DFT results

| Compound | Space group | Case | Method | Remark | Solution energy (Pt-rich, Ag from bulk Ag) [eV] | Solution energy (Al-rich, Ag from bulk Ag) [eV] |
|---|---|---|---|---|---|---|
| PtAl2 intermetallic | Fm-3m, #225 | Ag incorporated on the Pt sublattice (Ag_Pt), chemical potentials bounded by the elemental phases or spontaneous vacancy formation, competing compounds not considered | RPBE on r2SCAN geometries | not checked against measurements | 2.58 | -0.06 |